Simulation summary

trigonal Sc2O2S (P-3m1), -1.5% uniaxial strain parallel to [0001] | DSH | theoretical band gap 3.99 eV
CuHg2GaTe2S2 (P1) | HSE06 | theoretical band gap 0.71 eV